Calculated properties

* Ni7O8 (nickel oxide) [Pmmm]: r²SCAN+U maximum atomic magnetic moment μ_max 1.67 μ_B, Js 0.00 T, energy of the lowest non-ferromagnetic order relative to the ferromagnetic state -75 meV per magnetic atom